Pd6AgAu3Sb2 (palladium silver gold antimonide) (space group Cm) was studied in MS-PBEl (remark: doubtful: it relaxed to a cell whose proportions differ from the given one's by over 8%), where its N(E) within ~0.4 eV of EF equals 0.414 states/eV per atom.
Within r2SCAN+SOC, the Ti-W-Al compound Ti3W2Al (space group P4/mmm) is found to have a N(E) within ~0.4 eV of EF of 0.937 states/eV per atom.
Within DFT-PBEsol, HfMoGe (hafnium molybdenum germanide) (space group Pnma) (+1% biaxial strain in the (010) plane, other dimensions held) is found to have a N(E) within ~0.4 eV of EF of 0.476 states/eV per atom, a strain energy of 4.471 meV atom⁻¹ and an average of the two in-plane principal stresses (tension taken as positive) of 4.162 GPa.
Within DFT (LDA), ZrSi2 (zirconium silicide) (space group P21/m) is found to have a N(E) within ~0.4 eV of EF of 0.292 states/eV per atom.
Within SOGGA, Ta3Au2 (space group I4/mmm) is found to have a N(E) within ~0.4 eV of EF of 0.585 states/eV per atom.
GaAl5N5P (space group P3m1) (+2% biaxial strain in the (0001) plane) was studied in vdW-DF-cx, where its N(E) within ~0.4 eV of EF equals 0.066 states/eV per atom.
Within HISS+SOC, Sc6As2PSe3 (space group C2/m) is found to have a N(E) within ~0.4 eV of EF of 0.308 states/eV per atom.
the Hf-Mo-Pd compound Hf2MoPd (space group Cmmm) was studied in DFT-HSE06, where its N(E) within ~0.4 eV of EF equals 0.510 states/eV per atom.
Within DFT-HSE06, the Ta-Nb-Mn compound Ta3NbMn2 (space group Fmm2) (remark: doubtful: it relaxed to a cell whose proportions differ from the given one's by over 8%) is found to have a N(E) within ~0.4 eV of EF of 0.549 states/eV per atom, a highest zone-center phonon frequency of the computed cell of 364.3 cm⁻¹ and an enthalpy of mixing ΔH_mix from the I4/mcm end members Nb2Mn and Ta2Mn of 240.8 meV atom⁻¹.
Si3C (space group P3m1) was studied in SOGGA, where its N(E) within ~0.4 eV of EF equals 0.285 states/eV per atom.
Within MS-PBEl, SrNiSi2 (space group C2/m) is found to have a N(E) within ~0.4 eV of EF of 0.341 states/eV per atom.
TlSe-type InGaSe2 was studied in DFT-PBEsol, where its N(E) within ~0.4 eV of EF equals 0.130 states/eV per atom.
CrW2Ni9 (space group P-3m1) was studied in DFT-PBEsol, where its N(E) within ~0.4 eV of EF equals 1.156 states/eV per atom, its spin polarization P close to the Fermi level equals 27.87 %, its VRH shear modulus G equals 94.54 GPa, its VRH-averaged elastic modulus E equals 251.2 GPa, its highest zone-center phonon frequency of the computed cell equals 281.9 cm⁻¹ and its largest single-site spin moment (m_max) equals 2.891 Bohr magnetons.
the Mo-W-Rh compound Mo2WRh5 (space group Amm2) was studied in DFT-PBEsol, where its N(E) within ~0.4 eV of EF equals 0.766 states/eV per atom, its VRH shear modulus G equals 160.5 GPa, its VRH-averaged elastic modulus E equals 409.9 GPa, its highest zone-center phonon frequency of the computed cell equals 249.8 cm⁻¹, its enthalpy of mixing ΔH_mix from the Amm2 end members Mo3Rh5 and W3Rh5 equals -6.172 meV atom⁻¹ and its ν (Hill average) equals 0.277.
Within BEEF-vdW, the Y-Pt-Ag compound Y3PtAg2 (space group P4/mmm) is found to have a N(E) within ~0.4 eV of EF of 0.784 states/eV per atom.
the Cd-Au-Ag compound Cd3Au3Ag2 (space group C2/m) was studied in r2SCAN+SOC, where its N(E) within ~0.4 eV of EF equals 0.272 states/eV per atom.